DFT results

When Sr2ZrTiO6 [P4mm] is calculated with DFT (PBEsol), the ρ is 5.200 g/cm3, the average distance from each atom to its closest neighbor is 2.077 Å, the unit-cell edge length a is 5.638 Å, the c lattice constant is 4.122 Å and the mean bond length between the Sr site and its 12 nearest neighbours is 2.859 Å.
We ran DFT (PBE) on Nb3MoSi4 [Pm] and found that its ρ is 6.622 g/cm3, its average distance from each atom to its closest neighbor is 2.533 Å, its unit-cell edge length a is 4.949 Å, its b-axis length is 3.942 Å, its c lattice constant is 6.260 Å and its β angle of the conventional unit cell is 90.76 degrees.